DFT results

Calculations on layered hexagonal (held flat) GaN with Ca on 6.25% of the cation sites and compensating vacancies on 2.08% of the N sites (stress-free, one quasi-random Ga45Ca3N47 cell) with LDA (remark: not checked against measurements) yield an E − Ewz of 395.1 meV per formula unit.
Calculations on a S_O center in monoclinic hafnia (on the O site with 3 Hf neighbours at a mean 2.08 Å, net spin 0 μB at charge +2 and 1 μB at charge +1) with DD-r2SCAN (remark: it has rearranged away from the named sites; one charge is never the lowest (negative U)) yield a mass-weighted displacement ΔQ between charge states +2 and +1 of 4.21 amu^½ Å and a max. atomic displacement, +2/+1 of 0.40 Å.
With PW6B95-D3(BJ)//ωB97X-D3(BJ), we obtain for the reactant complex of the gas-phase oxidative addition WCp2 + SiH2Cl2 → WH(SiHCl2)Cp2 (triplet) (remark: not checked against measurements; strong spin-orbit coupling is left out) an enthalpy relative to the separated reactants at 298 K of -16.8 kJ mol⁻¹.
Calculations on aniline adsorbed on α-cristobalite SiO2(101) surface with 4.9 Cl atoms per nm² (1.63 nm² cell) with rev-vdW-DF2//r2SCAN+rVV10 (remark: not checked against measurements) yield an E_ads of the molecule (negative = bound) of -0.38 eV.
Calculations on an Ag_Ga center in monoclinic gallium(III) oxide (on the Ga site with 6 O neighbours at a mean 2.00 Å, net spin 2 μB at charge 0 and 1 μB at charge -1) with HSE06 yield a mass-weighted displacement ΔQ between charge states 0 and -1 of 2.05 amu^½ Å and a max. atomic displacement, 0/-1 of 0.26 Å.
With ωB97M-V/SMD//B3LYP-D4, we obtain for Si(CH3)2F–OSiH3 + OH⁻(aq) (Si–O cleavage, low-k SiCOH cluster model) (3 further explicit waters, etchant at 1 mol/L, associative path) (remark: this method missed its lab check) an overall free-energy barrier ΔG‡ (25 °C, largest climb from the reactants or any earlier minimum) of 49.1 kJ mol⁻¹, a log10 k (Eyring, per bond, k in s⁻¹, 25 °C, 1 M etchant) of 4.2 and a log10 of the bimolecular Eyring rate constant per bond (L mol⁻¹ s⁻¹, 25 °C, dilute limit) of 4.2.
With PBE0-D3(BJ)/SMD//B3LYP-D4, we obtain for the aqueous cleavage of the Si-B bond of SiH2(OH)-BH3⁻ (a cluster model of boron-doped silicon) by water (3 further explicit waters, in pure water, direct path with no adduct) (remark: this method missed its lab check) an overall free-energy barrier ΔG‡ (25 °C, largest climb from the reactants or any earlier minimum) of 129.8 kJ mol⁻¹ and a log10 of the reaction rate per bond in 1/s from the Eyring equation for pure water at 25 °C of -10.0.
With HSE06 on r2SCAN geometries, we obtain for an O atom (bonded to 1 In and 2 Zn; to 1 In and 3 Zn without the defect; 3.53 Å from the defect) at interstitial H (charge +1; as a hydroxyl; nearest metals Zn at 2.6 Å, Ga at 2.7 Å, In at 2.7 Å, Zn at 2.7 Å and Zn at 2.8 Å) in non-crystalline InGaZnO4 formed by cooling at 270 kelvin per picosecond (remark: such values missed their lab check; a learned potential made the glass) a ¹⁷O QCC (C_Q) of 4.45 MHz.
Calculations on a free-standing (110) film of 8 cation layers cut from polar orthorhombic (Pca21) ZrO2 (polar axis c, with 3 × (O added as a peroxide) on each face per 37 Å² cell) with r2SCAN+rVV10 (remark: not checked against measurements; rough) yield an E(triplet) − E(singlet) of 3.3 eV.
Calculations on P substituting for Al at the Σ3 (112)[1-10] symmetric tilt grain boundary in L12 Al3Sc (1.22 solute atoms per nm²) with PBEsol + Landauer transport (remark: the same calculation in r2SCAN missed its lab check on pure metals' clean boundaries; may not be converged) yield an excess specific resistance relative to the clean boundary of -0.010 fΩ m², a RA product of 1.73 fΩ m², a mean probability of electron backscattering at the interface of 49.4 % and a specific Landauer conductance (per unit area) of 0.2857 ×10¹⁵ S/m².
With rev-vdW-DF2, we obtain for the reaction CH2CHCC* → CHCHCC* + H* on Al/Rh-terminated RhAl(110) a carbon-hydrogen distance in the activated complex (bond being broken) of 1.61 Å, a modulus of the imaginary harmonic frequency of the transition structure on a rigid slab of 803 cm-1, a Bader charge on the adsorbate in the transition state (net) of -1.18 e and a ΔZPE‡ (forward) of -0.14 eV.
Calculations on an In atom (bonded to 5 O; 3.27 Å from the defect) at an O vacancy holding one H (charge -1; as H on metal; the missing O was bonded to 4 In; nearest metals In at 1.9 Å, In at 2.2 Å, In at 2.3 Å, In at 2.7 Å and Zn at 2.9 Å) in indium zinc oxide (amorphous, 1 In per 2 Zn) with LAK on r2SCAN geometries (remark: such values missed their lab check, which had only other elements; a learned potential made the glass; it may ionize in a larger cell; metals trap two of the electrons, and in HSE06 such forms are almost never as stable as charge +1) yield a C_Q(¹¹⁵In) of -204 MHz.
With binary-encounter-Bethe (BEB) theory on Hartree-Fock orbitals with an ωB97M-V threshold, we obtain for gaseous SnH3F (name: fluorotrihydridotin) (remark: not checked against measurements) an electron-impact ionization rate constant (Maxwellian EEDF, Te = 2 eV) of 9.1e-17 m³/s, an electron-impact ionization rate constant (Maxwellian EEDF, Te = 3 eV) of 9.2e-16 m³/s, an electron-impact ionization rate constant (Maxwellian EEDF, Te = 5 eV) of 6.9e-15 m³/s and an electron-impact ionization rate constant (Maxwellian EEDF, Te = 10 eV) of 3.9e-14 m³/s.
With rev-vdW-DF2//r2SCAN+rVV10, we obtain for the reaction CaCl* + F* → Ca vacancy + CaFCl(g) at a top Ca atom (originally bonded to 7 F) on (111) CaF2 surface (1.52 nm² cell) (remark: not checked against measurements) a ΔE_des of the etch product of 5.86 eV.
With r2SCAN+rVV10, we obtain for a tetragonal PbZr0.5Ti0.5O3(001) thin film (space group P4mm) with copper (001) top and bottom electrodes shorted together (17 cation planes thick, ending in (Zr,Ti)O2, ordered alloy, fcc Cu strained to fit the film, abrupt single-domain model) (remark: not checked against measurements) a normal component of the electric field within the film (negative if directed against the polarisation) of -3.2 MV/cm.
With r2SCAN ΔSCF on r2SCAN+rVV10 geometries, we obtain for a surface Ti atom (bonded to 5 N, and to O of the adsorbate; 0.1 Å below the adsorbate-free surface's top heavy atom) beside intact adsorbed H2O on clean (100) surface of TiN (coverage 0.86 per nm²) (remark: its lab check passed, but had no case like this) a Ti 2p3/2 binding energy shift relative to the substrate peak of 0.14 eV, a Ti 2p3/2 CLS in the initial-state approximation, relative to the substrate peak of 0.23 eV and a final-state (screening) contribution to the Ti 2p3/2 binding energy shift from the substrate line of -0.09 eV.
With r2SCAN, we obtain for a Zn atom (bonded to 4 O; to 5 O without the defect; 3.29 Å from the defect) at interstitial H (charge -1; as a hydroxyl; nearest metals Ga at 2.4 Å, Ga at 2.6 Å, Zn at 2.6 Å, In at 2.7 Å and In at 2.8 Å) in In-Ga-Zn oxide (amorphous, 5:1:3 metal atomic ratio) (remark: such values missed their lab check; a learned potential made the glass; it may ionize in a larger cell; metals trap two of the electrons, and in HSE06 such forms are almost never as stable as charge +1; includes a lasting rearrangement of the glass) a C_Q(⁶⁷Zn) of -15.0 MHz and an asymmetry parameter η of the electric field gradient tensor of 0.17.
With transition-state theory with Eckart tunneling on PBE0-D3(BJ)//ωB97X-D3(BJ), we obtain for the bimolecular gas-phase abstraction step NH2 + SiH3N(CH3)2 → NH3 + SiH2N(CH3)2 a log₁₀[k∞(100 °C)/(cm³ molec⁻¹ s⁻¹)] of -12.8, a log₁₀[k∞(200 °C)/(cm³ molec⁻¹ s⁻¹)] of -12.8, a log₁₀[k∞(300 °C)/(cm³ molec⁻¹ s⁻¹)] of -12.8 and a log₁₀[k∞(400 °C)/(cm³ molec⁻¹ s⁻¹)] of -12.8.
Calculations on the gas-phase dissociative ionization e⁻ + ZnMe2(NMe3) → ZnMe2⁺ + NMe3 + 2 e⁻ with PBE0-D3(BJ)//ωB97X-D3(BJ) (remark: not checked against measurements) yield a thermodynamic threshold (T = 0 K) of 9.17 eV.
With ωB97X-D3(BJ), we obtain for Rh(acac) + SiH2Cl2 → Rh(SiH2Cl)(acac)Cl (oxidative addition, gas phase) (acac: acetylacetonate) (remark: a ground state's spin is unsure) an entropy of reaction at 298 K and 1 bar of -188.2 J/(mol K) and a ZPE contribution to the enthalpy of reaction of 5.3 kJ mol⁻¹.
With HSE06 + Boltzmann transport with a constant mean free path, we obtain for BaNi2Ge2 (I4/mmm, no. 139) (r2SCAN structure) (remark: the same calculation in r2SCAN missed its lab check; so anisotropic that a polycrystal's value can lie far from the mean) a 1/(e·abs(mean RH)) at 295 K of 5.03 ×10²² cm⁻³ and a Hall mobility per nm of mean free path at 295 K of 0.896 cm² V⁻¹ s⁻¹.
With HSE06 ΔSCF on r2SCAN+rVV10 geometries, we obtain for a surface O atom (bonded to H and 2 Al; donating an H bond to O; 2.5 Å below the adsorbate-free surface's top heavy atom) beside intact adsorbed WOCl4 on a-Al2O3 with OH coverage of 7.2 nm⁻² (coverage 0.90 per nm²) (remark: its lab check passed, but had no case like this; one small patch, and a learned potential made the glass; the surface is metastable, as it has a lower form; a bond of the surface opens) an O 1s BE (vs. E_vac of the adsorbate-free surface, one-point calibration to experiment) of 537.76 eV and an O 1s binding energy shift relative to the substrate peak of 1.77 eV.
With PBEsol ΔSCF on r2SCAN geometries, we obtain for a Ge_i center in zincblende Si0.5Ge0.5 (F-43m, no. 216) (an ordered alloy, charge 0, atom: Ge with 3 Ge at 2.43 to 2.63 Å and 4 Si at 2.49 to 2.92 Å, part of the defect) (remark: such values missed their lab check; metastable, as the same atoms form a lower defect; one k-point can split like atoms by about 0.3 eV) a Ge 2p XPS chemical shift relative to the defect-free host of -0.05 eV.
With r2SCAN+rVV10, we obtain for initially clean RuAl(110) after adsorption of 4.0 H atoms per nm² (1.00 nm² cell) (remark: r2SCAN+rVV10's magnetism here may be an artefact) a broken back-bond count per simulation cell of 0.0.